First-principles data

usovite (Al2MgCaBa2F14) by r2SCAN -> b-axis hole effective mass 5.5 m₀, m*h,a 10 m₀
P-AuBr by r2SCAN+rVV10 -> effective hole mass parallel to the ab plane 0.49 m₀, m*h,∥c 12 m₀